DFT results

formula & system & method & remark & quadrupole coupling C_Q of ⁷¹Ga [MHz] & field-gradient asymmetry η \\
\hline
amorphous InGaZnO$_{4}$ with a low mass density of 5.53 g cm⁻³ & Ga atom (bonded to 4 O; 3.09 Å from the defect) at interstitial H (charge -1; as H on metal; nearest metals Zn at 1.7 Å, In at 1.9 Å, Ga at 3.1 Å, Ga at 3.4 Å and Zn at 3.4 Å) & DFT (r2SCAN) & such values missed their lab check; a learned potential made the glass; usually not the lowest form at this charge & -14.6 & 0.58 \\